DFT results

1. AsSeCl in P3m1: LDA volume 22.5 Å³ per atom
2. SrCaCr2O8 in I-4m2, neutral oxygen monovacancy (V_O) (site 1 of 2), 36-atom cell, μi = μi(pure element): HSE06 formation energy 2.43 eV